| formula | theory | remark | result |
|---|---|---|---|
| a-TaSiOx (Ta:Si = 78:22) | r2SCAN+rVV10 | a learned potential made the glass | harmonic c_V at 500 K 0.391 kJ/(kg K); harmonic c_V at 600 K 0.408 kJ/(kg K) |
| a-ZrYOx (Zr:Y = 69:31) | r2SCAN+rVV10 | a learned potential made the glass | harmonic c_V at 100 K 0.181 kJ/(kg K); harmonic c_V at 150 K 0.283 kJ/(kg K); harmonic c_V at 200 K 0.361 kJ/(kg K); harmonic c_V at 250 K 0.417 kJ/(kg K); harmonic c_V at 300 K 0.457 kJ/(kg K); harmonic c_V at 400 K 0.506 kJ/(kg K) |
| a-SiBaAlPOx (Si:Ba:Al:P = 68:16:10:6) | r2SCAN+rVV10 | a learned potential made the glass | harmonic c_V at 100 K 0.238 kJ/(kg K); harmonic c_V at 150 K 0.352 kJ/(kg K); harmonic c_V at 200 K 0.446 kJ/(kg K); harmonic c_V at 250 K 0.525 kJ/(kg K); harmonic c_V at 300 K 0.590 kJ/(kg K); harmonic c_V at 400 K 0.689 kJ/(kg K) |
| a-SiBaMgOx (Si:Ba:Mg = 59:28:13) | r2SCAN+rVV10 | a learned potential made the glass | harmonic c_V at 500 K 0.639 kJ/(kg K); harmonic c_V at 600 K 0.672 kJ/(kg K) |
| a-In₂O₃-ZnO (29 mol% ZnO, balance In₂O₃) | r2SCAN+rVV10 | a learned potential made the glass | harmonic c_V at 500 K 0.428 kJ/(kg K); harmonic c_V at 600 K 0.439 kJ/(kg K) |
| amorphous Fe–Ni–P alloy (50 at.% Fe, 33 at.% Ni and 17 at.% P) | r2SCAN meta-GGA | a learned potential made the glass | harmonic c_V at 100 K 0.251 kJ/(kg K); harmonic c_V at 150 K 0.341 kJ/(kg K); harmonic c_V at 200 K 0.389 kJ/(kg K); harmonic c_V at 250 K 0.416 kJ/(kg K); harmonic c_V at 300 K 0.432 kJ/(kg K); harmonic c_V at 400 K 0.449 kJ/(kg K) |
| amorphous Zr–Fe–Ni alloy (66.7 at.% Zr, 16.6 at.% Fe and 16.6 at.% Ni) | r2SCAN meta-GGA | a learned potential made the glass | harmonic c_V at 500 K 0.307 kJ/(kg K); harmonic c_V at 600 K 0.309 kJ/(kg K) |
| a-ZnGaSiInOx (Zn:Ga:Si:In = 62:17:12:9) | r2SCAN+rVV10 | a learned potential made the glass | harmonic c_V at 500 K 0.580 kJ/(kg K); harmonic c_V at 600 K 0.599 kJ/(kg K) |
| amorphous Ge35Te65 | r2SCAN+rVV10 | a learned potential made the glass | harmonic c_V at 100 K 0.183 kJ/(kg K); harmonic c_V at 150 K 0.205 kJ/(kg K); harmonic c_V at 200 K 0.215 kJ/(kg K); harmonic c_V at 250 K 0.220 kJ/(kg K); harmonic c_V at 300 K 0.223 kJ/(kg K); harmonic c_V at 400 K 0.226 kJ/(kg K) |
| amorphous Fe–Si–B alloy (73 at.% Fe, 13 at.% Si and 14 at.% B) | r2SCAN meta-GGA | a learned potential made the glass | harmonic c_V at 500 K 0.512 kJ/(kg K); harmonic c_V at 600 K 0.521 kJ/(kg K) |
| amorphous Sb17Ge5Se46Te32 | r2SCAN+rVV10 | a learned potential made the glass | harmonic c_V at 500 K 0.243 kJ/(kg K); harmonic c_V at 600 K 0.244 kJ/(kg K) |
| a-TaHfOx (Ta:Hf = 68:32) | r2SCAN+rVV10 | a learned potential made the glass | harmonic c_V at 100 K 0.125 kJ/(kg K); harmonic c_V at 150 K 0.181 kJ/(kg K); harmonic c_V at 200 K 0.225 kJ/(kg K); harmonic c_V at 250 K 0.259 kJ/(kg K); harmonic c_V at 300 K 0.284 kJ/(kg K); harmonic c_V at 400 K 0.318 kJ/(kg K) |
| amorphous aluminum boron oxide (B/(Al+B) = 0.39) | r2SCAN+rVV10 | a learned potential made the glass | harmonic c_V at 100 K 0.256 kJ/(kg K); harmonic c_V at 150 K 0.428 kJ/(kg K); harmonic c_V at 200 K 0.582 kJ/(kg K); harmonic c_V at 250 K 0.712 kJ/(kg K); harmonic c_V at 300 K 0.820 kJ/(kg K); harmonic c_V at 400 K 0.980 kJ/(kg K) |
| a-SiAlBaOx (Si:Al:Ba = 59:24:17) | r2SCAN+rVV10 | a learned potential made the glass | harmonic c_V at 100 K 0.233 kJ/(kg K); harmonic c_V at 150 K 0.347 kJ/(kg K); harmonic c_V at 200 K 0.442 kJ/(kg K); harmonic c_V at 250 K 0.521 kJ/(kg K); harmonic c_V at 300 K 0.586 kJ/(kg K); harmonic c_V at 400 K 0.683 kJ/(kg K) |
| a-Sn–Se (7 at.% Sn and 93 at.% Se) | r2SCAN+rVV10 | a learned potential made the glass | harmonic c_V at 100 K 0.224 kJ/(kg K); harmonic c_V at 150 K 0.260 kJ/(kg K); harmonic c_V at 200 K 0.277 kJ/(kg K); harmonic c_V at 250 K 0.287 kJ/(kg K); harmonic c_V at 300 K 0.292 kJ/(kg K); harmonic c_V at 400 K 0.297 kJ/(kg K) |
| a-HfAlOx (Hf:Al = 85:15) | r2SCAN+rVV10 | a learned potential made the glass | harmonic c_V at 500 K 0.345 kJ/(kg K); harmonic c_V at 600 K 0.358 kJ/(kg K) |
| amorphous La–Ca–Ti alloy (44 at.% La, 30 at.% Ca and 26 at.% Ti) | r2SCAN meta-GGA | a learned potential made the glass; the alloy has partly unmixed | harmonic c_V at 500 K 0.288 kJ/(kg K); harmonic c_V at 600 K 0.289 kJ/(kg K) |
| a-Ge–Sb–Se (38 at.% Ge, 23 at.% Sb and 39 at.% Se) | r2SCAN+rVV10 | a learned potential made the glass | harmonic c_V at 100 K 0.206 kJ/(kg K); harmonic c_V at 150 K 0.243 kJ/(kg K); harmonic c_V at 200 K 0.261 kJ/(kg K); harmonic c_V at 250 K 0.270 kJ/(kg K); harmonic c_V at 300 K 0.275 kJ/(kg K); harmonic c_V at 400 K 0.281 kJ/(kg K) |
| a-Si₀.₆₃₉N₀.₃₆₁:H (17 at.% H, 2.178 g/cc) | r2SCAN+rVV10 | a learned potential made the glass | harmonic c_V at 500 K 1.01 kJ/(kg K); harmonic c_V at 600 K 1.07 kJ/(kg K) |
| amorphous Co–Hf alloy (89 at.% Co and 11 at.% Hf) | r2SCAN meta-GGA | a learned potential made the glass; some cells are partly ordered | harmonic c_V at 500 K 0.336 kJ/(kg K); harmonic c_V at 600 K 0.339 kJ/(kg K) |
| a-Ge–Sb–Se–S (10 at.% Ge, 28 at.% Sb, 42 at.% Se and 20 at.% S) | r2SCAN+rVV10 | a learned potential made the glass | harmonic c_V at 100 K 0.211 kJ/(kg K); harmonic c_V at 150 K 0.252 kJ/(kg K); harmonic c_V at 200 K 0.273 kJ/(kg K); harmonic c_V at 250 K 0.284 kJ/(kg K); harmonic c_V at 300 K 0.291 kJ/(kg K); harmonic c_V at 400 K 0.298 kJ/(kg K) |
| a-Si-Mg-B-O-N (cation ratio Si:Mg:B = 68:26:6, N/(N+O) = 0.45) | r2SCAN+rVV10 | a learned potential made the glass | harmonic c_V at 500 K 1.00 kJ/(kg K); harmonic c_V at 600 K 1.07 kJ/(kg K) |
| a-ZrHfNbYOx (Zr:Hf:Nb:Y = 36:26:23:15) | r2SCAN+rVV10 | a learned potential made the glass | harmonic c_V at 100 K 0.156 kJ/(kg K); harmonic c_V at 150 K 0.241 kJ/(kg K); harmonic c_V at 200 K 0.307 kJ/(kg K); harmonic c_V at 250 K 0.356 kJ/(kg K); harmonic c_V at 300 K 0.391 kJ/(kg K); harmonic c_V at 400 K 0.436 kJ/(kg K) |
| amorphous Al90La10 | r2SCAN meta-GGA | a learned potential made the glass | harmonic c_V at 500 K 0.630 kJ/(kg K); harmonic c_V at 600 K 0.637 kJ/(kg K) |